DFT-PBEsol gives YLuAl2O6 in P-3m1 a hole mass (harmonic mean over directions) of 1.219 m_e and a median energy of the optical transitions of 10.03 eV. DFT-PBEsol predicts that MgMnBr6 in P312 (remark: doubtful) has a hole mass (harmonic mean over directions) of 0.582 m_e. GLLB-SC gives I₂Br in C2 (under uniaxial strain of +0.5% in the [100] direction) (remark: doubtful) a hole mass (harmonic mean over directions) of 1.027 m_e. revTPSS gives InScZnO₄ in R3m (+2% biaxial strain parallel to (0001)) (remark: doubtful) a hole mass (harmonic mean over directions) of 0.726 m_e. DFT (r2SCAN) predicts that Sr2CaB2Se6 in C2/m (on the lattice of Ba2CaB2Se6) has a hole mass (harmonic mean over directions) of 0.648 m_e. DFT-PBEsol predicts that CS₂ in Pnma has a hole mass (harmonic mean over directions) of 1.592 m_e. BEEF-vdW predicts that Na₂HgSiS₃Se in Cm (remark: doubtful) has a hole mass (harmonic mean over directions) of 1.369 m_e. MS2 predicts that InSeBr in P3m1 (remark: doubtful) has a hole mass (harmonic mean over directions) of 0.510 m_e. DFT-PBEsol gives hexagonal La₂O₃ in P3̄m1 (+3% shear, axes [11̄00] and [0001]) (remark: doubtful) a hole mass (harmonic mean over directions) of 1.508 m_e. DFT (r2SCAN) predicts that anosovite-type Ta₃N₅ (+4.5% shear, axes [001] and [010]) (remark: doubtful) has a hole mass (harmonic mean over directions) of 0.574 m_e. DFT (LDA) predicts that USrO₄ in R3̄m has a hole mass (harmonic mean over directions) of 1.479 m_e. PBEsol+D3(BJ) predicts that chalcopyrite CuAlS₂ (+2.25% shear, axes [100] and [001]) has a hole mass (harmonic mean over directions) of 0.739 m_e. In the lab, unstrained CuAlS2 (I-42d) shows a hole mass of 1.1 m_e (single crystal, heavy holes, topmost valence band V1, from exciton translation mass 1.0-1.3, exciton reflectivity analysis).